Simulation summary

hydroxylated (101) face of α-cristobalite (SiO2) bearing 4.9 Q³ silanols per nm², etch step (*CH2)2(*O)SiF + HF(g) + H2O(g) → (*CH2)2SiF2 + *OH + H2O(g) (HF breaking the Si-O back bond, with H2O as the proton's relay; CH2 in place of two of the site's O neighbours), cell area 1.63 nm²
functional: RPBE//r2SCAN+rVV10
remark: not checked against measurements
pre-reaction coadsorption energy of the two molecules (negative values indicate binding): -0.80 eV
energy of reaction for infinitely separated reactants and products: 0.23 eV
net energy change from separated reactants to separated products at the best site located: 0.22 eV
energy of the adsorbed products relative to the separated reactants: -0.06 eV

Ge(100)-(2×1), with one SH and one H on each dimer, and every SH on the same side of the row, etch step (*Ge)2(*GeH)Ge(SH) + H2O(g) + H2O(g) → (*Ge)2Ge(OH)(SH) + *GeH2 + H2O(g) (H2O breaking the Ge-Ge dimer bond, with a second H2O as the proton's relay), at a site where one Ge atom starts bonded to S at 2.26, Ge at 2.45, Ge at 2.46, Ge at 2.50 Å, 1.28 nm² cell
functional: rev-vdW-DF2//r2SCAN+rVV10
remark: not checked against measurements
ΔEco-ads of the two molecules prior to reaction (negative means binding): -0.93 eV
reaction energy at infinite separation of both reactants and products: 0.09 eV
reaction energy before product desorption, relative to the separated reactants: -0.25 eV
ΔE_des of the gaseous product: 0.34 eV

amorphous InGaZnO4 surface with an OH density of 6.9 nm⁻², etch step *Zn + *OH + HF(g) + NH3(g) → *Zn-F + H2O(g) + NH3(g) (HF turning OH into H2O, with NH3 as the proton's relay, with its F going to Zn), 1.16 nm² supercell
functional: HSE06-D3(BJ)//r2SCAN+rVV10
remark: not checked against measurements; one patch of a glass that a learned potential made; the surface is metastable, as it has a lower form
ΔEco-ads of the two molecules prior to reaction (negative means binding): -1.43 eV
reaction energy at infinite separation of both reactants and products: 0.25 eV
minimum ΔE_rxn over the sites sampled (separated reactants → separated products): -0.28 eV

hydroxylated MgO(111) with 13.1 bridging OH per nm², etch step *Mg + *OH + HF(g) + NH3(g) → *Mg-F + H2O(g) + NH3(g) (HF turning OH into H2O, with NH3 as the proton's relay), cell area 0.91 nm²
functional: HSE06-D3(BJ)//r2SCAN+rVV10
remark: not checked against measurements
pre-reaction coadsorption energy of the two molecules (negative values indicate binding): -1.19 eV
net energy change from separated reactants to separated products at the best site located: -0.87 eV